Calculated properties

Q: What does r²SCAN give for the 197Au Mössbauer spectrum of Mg4AuIn2 (I4/mmm, No. 139)?
A: The Au Mössbauer ΔE_Q is 1.54 mm/s, the electric field gradient V_zz at Au is 14.5 ×10²¹ V/m² and the Au quadrupolar asymmetry parameter η_Q is 0.00.

Task: estimate the r²SCAN result for the 197Au Mössbauer spectrum of Y2Cu3AuGa4 (P-4m2, No. 115).
Answer: Au Mössbauer ΔE_Q -0.77 mm/s, electric field gradient V_zz at Au -7.23 ×10²¹ V/m² and Au quadrupolar asymmetry parameter η_Q 0.00

Task: estimate the r²SCAN result for the 197Au Mössbauer spectrum of Ca2YAgAu2In3 (Amm2, No. 38).
Answer: Au Mössbauer ΔE_Q 3.49 mm/s, electric field gradient V_zz at Au 32.8 ×10²¹ V/m² and Au quadrupolar asymmetry parameter η_Q 0.15

Q: What does r²SCAN give for the 193Ir Mössbauer spectrum of CoIrZnGa (F-43m, No. 216)?
A: The Ir Mössbauer ΔE_Q is 0.05 mm/s, the electric field gradient V_zz at Ir is 0.34 ×10²¹ V/m² and the Ir quadrupolar asymmetry parameter η_Q is 0.00.

Task: estimate the r²SCAN result for the 197Au Mössbauer spectrum of Ag2AuSnS4 (I-42m, No. 121).
Answer: Au Mössbauer ΔE_Q 0.74 mm/s, electric field gradient V_zz at Au 6.99 ×10²¹ V/m² and Au quadrupolar asymmetry parameter η_Q 0.00

Q: What does r²SCAN give for the 197Au Mössbauer spectrum of AgAuSe2 (P21/c, No. 14)?
A: The Au Mössbauer ΔE_Q is 2.27 mm/s, the electric field gradient V_zz at Au is 20.7 ×10²¹ V/m² and the Au quadrupolar asymmetry parameter η_Q is 0.46.

Q: What does r²SCAN give for the 197Au Mössbauer spectrum of NbAuBi (I4/mmm, No. 139)?
A: The Au Mössbauer ΔE_Q is 0.38 mm/s, the electric field gradient V_zz at Au is 3.61 ×10²¹ V/m² and the Au quadrupolar asymmetry parameter η_Q is 0.00.

Task: estimate the r²SCAN result for the 193Ir Mössbauer spectrum of IrIn8Bi2 (P-1, No. 2).
Answer: Ir Mössbauer ΔE_Q 0.81 mm/s, electric field gradient V_zz at Ir 5.15 ×10²¹ V/m² and Ir quadrupolar asymmetry parameter η_Q 0.31

Q: What does r²SCAN+rVV10 give for the 197Au Mössbauer spectrum of Fr2Au2S3 (C2/c, No. 15)?
A: The Au Mössbauer ΔE_Q is -6.13 mm/s, the electric field gradient V_zz at Au is -57.7 ×10²¹ V/m² and the Au quadrupolar asymmetry parameter η_Q is 0.10.

Task: estimate the r²SCAN result for the 193Ir Mössbauer spectrum of Ba2IrIn6 (P-3m1, No. 164).
Answer: Ir Mössbauer ΔE_Q -0.23 mm/s, electric field gradient V_zz at Ir -1.48 ×10²¹ V/m² and Ir quadrupolar asymmetry parameter η_Q 0.00

Task: estimate the r²SCAN result for the 197Au Mössbauer spectrum of Y4FeAu (C2/c, No. 15).
Answer: Au Mössbauer ΔE_Q 0.75 mm/s, electric field gradient V_zz at Au 6.24 ×10²¹ V/m² and Au quadrupolar asymmetry parameter η_Q 0.92

Q: What does r²SCAN give for the 197Au Mössbauer spectrum of Pd9AuIn2 (P4/mmm, No. 123)?
A: The Au Mössbauer ΔE_Q is 0.14 mm/s, the electric field gradient V_zz at Au is 1.27 ×10²¹ V/m² and the Au quadrupolar asymmetry parameter η_Q is 0.00.

Task: estimate the r²SCAN+rVV10 result for the 197Au Mössbauer spectrum of AuInS2 (I-42m, No. 121).
Answer: Au Mössbauer ΔE_Q -6.01 mm/s, electric field gradient V_zz at Au -54.6 ×10²¹ V/m² and Au quadrupolar asymmetry parameter η_Q 0.49

Q: What does r²SCAN give for the 193Ir Mössbauer spectrum of CaMg8Ir4 (I4/mmm, No. 139)?
A: The Ir Mössbauer ΔE_Q is -6.81 mm/s, the electric field gradient V_zz at Ir is -44.1 ×10²¹ V/m² and the Ir quadrupolar asymmetry parameter η_Q is 0.09.

Task: estimate the r²SCAN result for the 193Ir Mössbauer spectrum of Th7Ir3 (P63mc, No. 186).
Answer: Ir Mössbauer ΔE_Q 3.89 mm/s, electric field gradient V_zz at Ir 24.1 ×10²¹ V/m² and Ir quadrupolar asymmetry parameter η_Q 0.55

Task: estimate the r²SCAN result for the 197Au Mössbauer spectrum of VRuAu (P4/nmm, No. 129).
Answer: Au Mössbauer ΔE_Q -0.03 mm/s, electric field gradient V_zz at Au -0.25 ×10²¹ V/m² and Au quadrupolar asymmetry parameter η_Q 0.00

Task: estimate the r²SCAN+rVV10 result for the 197Au Mössbauer spectrum of Sr3Au2Zn2Sb4 (P-3m1).
Answer: Au Mössbauer ΔE_Q 4.39 mm/s, electric field gradient V_zz at Au 41.3 ×10²¹ V/m² and Au quadrupolar asymmetry parameter η_Q 0.00

Q: What does r²SCAN give for the 193Ir Mössbauer spectrum of Fe3RhIr3 (P63/m)?
A: The Ir Mössbauer ΔE_Q is 0.31 mm/s, the electric field gradient V_zz at Ir is 1.92 ×10²¹ V/m² and the Ir quadrupolar asymmetry parameter η_Q is 0.53.

Task: estimate the r²SCAN result for the 193Ir Mössbauer spectrum of La4RhIrAu2 (P2/m, No. 10).
Answer: Ir Mössbauer ΔE_Q -0.73 mm/s, electric field gradient V_zz at Ir -4.72 ×10²¹ V/m² and Ir quadrupolar asymmetry parameter η_Q 0.17

Q: What does r²SCAN+rVV10 give for the 197Au Mössbauer spectrum of TlAuZrSe3 (P21/m, No. 11)?
A: The Au Mössbauer ΔE_Q is -0.87 mm/s, the electric field gradient V_zz at Au is -7.98 ×10²¹ V/m² and the Au quadrupolar asymmetry parameter η_Q is 0.41.

Task: estimate the r²SCAN result for the 193Ir Mössbauer spectrum of TiIrPdGa (I-4m2).
Answer: Ir Mössbauer ΔE_Q -1.24 mm/s, electric field gradient V_zz at Ir -8.04 ×10²¹ V/m² and Ir quadrupolar asymmetry parameter η_Q 0.00

Q: What does r²SCAN give for the 193Ir Mössbauer spectrum of Sc5Mg2Ir2Au (P4/mbm, No. 127)?
A: The Ir Mössbauer ΔE_Q is 3.23 mm/s, the electric field gradient V_zz at Ir is 19.3 ×10²¹ V/m² and the Ir quadrupolar asymmetry parameter η_Q is 0.72.

Q: What does r²SCAN give for the 197Au Mössbauer spectrum of YAuO2 (P63/mmc, No. 194)?
A: The Au Mössbauer ΔE_Q is -3.93 mm/s, the electric field gradient V_zz at Au is -37.0 ×10²¹ V/m² and the Au quadrupolar asymmetry parameter η_Q is 0.00.

Task: estimate the r²SCAN result for the 193Ir Mössbauer spectrum of Sr2IrCuN (P4/mmm, No. 123).
Answer: Ir Mössbauer ΔE_Q -8.61 mm/s, electric field gradient V_zz at Ir -55.8 ×10²¹ V/m² and Ir quadrupolar asymmetry parameter η_Q 0.00

Q: What does r²SCAN give for the 197Au Mössbauer spectrum of Hf3NiRhAuAl3 (P-6, No. 174)?
A: The Au Mössbauer ΔE_Q is 2.31 mm/s, the electric field gradient V_zz at Au is 21.8 ×10²¹ V/m² and the Au quadrupolar asymmetry parameter η_Q is 0.00.

Task: estimate the r²SCAN result for the 193Ir Mössbauer spectrum of Ca3IrAl3Si2 (P-62m, No. 189).
Answer: Ir Mössbauer ΔE_Q -2.56 mm/s, electric field gradient V_zz at Ir -16.6 ×10²¹ V/m² and Ir quadrupolar asymmetry parameter η_Q 0.00

Task: estimate the r²SCAN result for the 197Au Mössbauer spectrum of Ca3AuAl3 (C2/m, No. 12).
Answer: Au Mössbauer ΔE_Q 1.81 mm/s, electric field gradient V_zz at Au 17.0 ×10²¹ V/m² and Au quadrupolar asymmetry parameter η_Q 0.11

Task: estimate the r²SCAN result for the 197Au Mössbauer spectrum of BaMgAu2Sn (I-4m2).
Answer: Au Mössbauer ΔE_Q 2.74 mm/s, electric field gradient V_zz at Au 25.7 ×10²¹ V/m² and Au quadrupolar asymmetry parameter η_Q 0.10

Q: What does r²SCAN give for the 193Ir Mössbauer spectrum of SrBi2IrO6 (P21/c)?
A: The Ir Mössbauer ΔE_Q is -3.38 mm/s, the electric field gradient V_zz at Ir is -21.8 ×10²¹ V/m² and the Ir quadrupolar asymmetry parameter η_Q is 0.20.

Q: What does r²SCAN+rVV10 give for the 197Au Mössbauer spectrum of LiAu3TiTe4 (P-43m)?
A: The Au Mössbauer ΔE_Q is -0.94 mm/s, the electric field gradient V_zz at Au is -8.85 ×10²¹ V/m² and the Au quadrupolar asymmetry parameter η_Q is 0.00.

Task: estimate the r²SCAN result for the 197Au Mössbauer spectrum of Ag3Au3In (P63/m, No. 176).
Answer: Au Mössbauer ΔE_Q 0.20 mm/s

Q: What does r²SCAN give for the 197Au Mössbauer spectrum of Ti3AuC (Cmcm, No. 63)?
A: The Au Mössbauer ΔE_Q is 2.86 mm/s, the electric field gradient V_zz at Au is 26.0 ×10²¹ V/m² and the Au quadrupolar asymmetry parameter η_Q is 0.46.